Calculated properties

With DFT (PBE), we obtain for Y2Ti2O5S2 (YTOS) (space group I4/mmm, No. 139) a bulk modulus K of 132 GPa. Calculations on Si16Sb8As30Te9 (space group P-3) with r²SCAN+rVV10 yield a bulk modulus K of 31 GPa. With r²SCAN+U, we obtain for A-site-ordered perovskite CaCu3Mn4O12 a bulk modulus K of 220 GPa. Calculations on NbWReC (space group P4/nmm, No. 129) with DFT (r2SCAN) yield a bulk modulus K of 326 GPa. Calculations on NaGaO2 (space group I-42d) with r²SCAN+rVV10 yield a bulk modulus K of 75 GPa. Calculations on V3Ni3BeSi2 (space group P-62m, No. 189) with DFT (r2SCAN) yield a bulk modulus K of 181 GPa. Calculations on CeIrIn (space group P-62m, No. 189) with DFT (PBE) yield a bulk modulus K of 110 GPa. Calculations on LaAuSn (space group P63mc, No. 186) with DFT (r2SCAN) yield a bulk modulus K of 74 GPa. With r²SCAN+rVV10, we obtain for Na2W4O13 (sodium tetratungstate) (space group P-1, No. 2) a bulk modulus K of 68 GPa. Calculations on Tl2O (space group P-3m1) with r²SCAN+rVV10 yield a bulk modulus K of 29 GPa. With DFT (r2SCAN), we obtain for NaLaBe4N4 (space group I422, No. 97) a bulk modulus K of 121 GPa. Calculations on PbB2O3F2 (space group P63cm, No. 185) with r²SCAN+rVV10 yield a bulk modulus K of 84 GPa. Calculations on double perovskite Ba2ScSbO6 with DFT (r2SCAN) yield a bulk modulus K of 154 GPa. With DFT (r2SCAN), we obtain for MgVO2 (space group R-3m, No. 166) a bulk modulus K of 178 GPa. Calculations on YZr2CuGa2 (space group Cmcm) with DFT (r2SCAN) yield a bulk modulus K of 96 GPa. With r²SCAN+rVV10, we obtain for KBe4As3 (space group P4/mmm, No. 123) a bulk modulus K of 52 GPa. With r²SCAN+rVV10, we obtain for RbPb (space group I41/acd, No. 142) a bulk modulus K of 13 GPa. Calculations on LaGa2Ge2 (space group P-3m1, No. 164) with DFT (r2SCAN) yield a bulk modulus K of 68 GPa. With DFT (r2SCAN), we obtain for Nd2Ru3Si3 (space group P4/nmm, No. 129) a bulk modulus K of 107 GPa. With DFT (r2SCAN), we obtain for Mn2CuBe6 (space group P-3m1, No. 164) a bulk modulus K of 117 GPa. With DFT (PBE), we obtain for YHg2 (space group P6/mmm, No. 191) a bulk modulus K of 62 GPa. With DFT (r2SCAN), we obtain for Na2O2 (sodium peroxide) (space group P-62m, No. 189) a bulk modulus K of 57 GPa. Calculations on Th2ZrS6 (space group P-62m, No. 189) with DFT (r2SCAN) yield a bulk modulus K of 117 GPa. With DFT (r2SCAN), we obtain for HfZn3Ga2 (space group P4/mmm) a bulk modulus K of 107 GPa. With DFT (r2SCAN), we obtain for Ta2Ni9Bi (space group I4/mmm, No. 139) a bulk modulus K of 198 GPa. With r²SCAN+rVV10, we obtain for RbLiBr2 (space group Cmcm) a bulk modulus K of 19 GPa. With r²SCAN+rVV10, we obtain for NaTiF5 (space group P21/c, No. 14) a bulk modulus K of 30 GPa. With r²SCAN+rVV10, we obtain for Na2Ti3O7 (sodium trititanate) (space group P21/m, No. 11) a bulk modulus K of 108 GPa. With DFT (r2SCAN), we obtain for Y3HgN (space group Pm-3m, No. 221) a bulk modulus K of 94 GPa. Calculations on KB3CN2 (space group Amm2, No. 38) with DFT (r2SCAN) yield a bulk modulus K of 102 GPa. Calculations on marcasite-type platinum dibismuthide with DFT (r2SCAN) yield a bulk modulus K of 89 GPa. With r²SCAN+U, we obtain for Y2VO4(PO4) (space group I-4m2) a bulk modulus K of 142 GPa.